First-principles data

r2SCAN gives orthorhombic Ge1 Hf1 Mo1 (space group Pnma) a volumetric mass density of 11.25 g cm⁻³, an energy above the lowest-energy combination of other phases of -41 meV atom⁻¹, an atomisation energy per atom of 5.88 eV atom⁻¹ and a density of states at the Fermi level of 0.36 per eV per atom.
HSE06 predicts that tetragonal K2 P2 Pd1 (space group I4_1/amd) has a theoretical smallest valence-to-conduction band separation at the same k-point of 1.36 eV.
r2SCAN gives Pd2As3Se (space group P21) a volumetric mass density of 7.62 g cm⁻³, an energy above the lowest-energy combination of other phases of 10 meV atom⁻¹, an atomisation energy per atom of 3.58 eV atom⁻¹ and a density of states at the Fermi level of 0.41 per eV per atom.
HSE06 with charged-cell correction gives a crystal of WS2 with niobium doping of 10^20.5 per cm³, thermally annealed at 425 °C following 1100 °C growth at anion share 0.85 under hydrogen at 10^−3.5 bar (remark: hydrogen from H2 or its compound with the anion, whichever gives it the lower chemical potential) an acceptor ionization energy of 0.177 eV.
HSE (33% exact exchange) defect energies in mass action gives GaAs:Be ([Be] = 10^19.5 cm⁻³, growth temperature 480 °C, anion share 0.5) a common logarithm of the number of holes per cubic centimeter of 19.49, a log10 of the number of compensating elementary charges per cm³ of 17.39, a log₁₀ of the solute saturation concentration in cm⁻³ of 19.18 and a supersaturation Δμ of 0.0992 eV.
r2SCAN predicts that orthorhombic Al12 H1 Sc2 (space group Cmmm) (spin polarization neglected) has a V/N of 16 Å³ per atom.
r2SCAN gives hexagonal Ba2 Ge3 Pt1 (space group P6/mmm) a V/N of 27 Å³ per atom.
RPBE gives the (100) face of cubic Lu1 Ni4 Sn1 (space group F-43m) an oxygen adsorption energy calculated with the RPBE functional of -0.52 eV.
drift-diffusion with the PBEsol/HSE06 barrier predicts that the HfN gate on 2.1 nm HfO2 with a 0.5 nm SiO2 interfacial layer, 3 N in the oxygen plane and 4 Mo in the plane of contact has a threshold gate voltage of 0.289 V.
r2SCAN predicts that tetragonal F6 Mg1 Nb1 (space group P4/m) has a volumetric mass density of 3.15 g cm⁻³, an energy above the lowest-energy combination of other phases of 69 meV atom⁻¹, an atomisation energy per atom of 5.10 eV atom⁻¹ and a density of states at the Fermi level of 0.14 per eV per atom.
an independent-particle absorption spectrum with spin-orbit coupling (r²SCAN, with HSE06's shift) gives Tl(BF4)F2 (space group P21) (gap: HSE06, wavelength: 589, thickness: 500) a theoretical absorption onset relative to the band gap with spin–orbit coupling of 0.44 eV, a SOC-included refractive index at a wavelength of 589 nm of 1.58 and a SOC-included refractive-index anisotropy Δn at 589 nm of 0.070.
PBE predicts that the (001) face of tetragonal As4 Ca1 Cs1 Ni4 (space group P4/mmm) (another termination, nonmagnetic calculation) has a surface energy per unit area of 0.4 J m-2.
r2SCAN gives trigonal O2 S1 Se1 Sr2 Zn2 (space group P3m1) a volumetric mass density of 4.68 g cm⁻³, an energy above the lowest-energy combination of other phases of 3 meV atom⁻¹ and an atomisation energy per atom of 4.24 eV atom⁻¹.
r²SCAN+rVV10 predicts that the (130) face of orthorhombic Mg2 Pd1 Sr1 (space group Cmcm) has a surface energy per unit area of 0.8 J m-2.
HSE06+D3 predicts that orthorhombic Br1 O2 Sn2 Tl1 (space group Cmcm) has a theoretical smallest valence-to-conduction band separation at the same k-point of 2.70 eV, a volumetric mass density of 6.08 g cm⁻³ and an energy above the lowest-energy combination of other phases of 141 meV atom⁻¹.
r²SCAN+rVV10 predicts that tetragonal N1 P1 Th1 Zn1 (space group P4/nmm) has a theoretical band gap of 0.6 eV.